Crystal; Symmetry; Functional; Remark; Formation enthalpy [eV per atom]
Hf4ZrAl; P-6; r2SCAN meta-GGA; -; -0.13
intermetallic MnFe6Pt2Ni; No. 99; r2SCAN meta-GGA; doubtful: it includes the strain energy of another functional's geometry; -0.05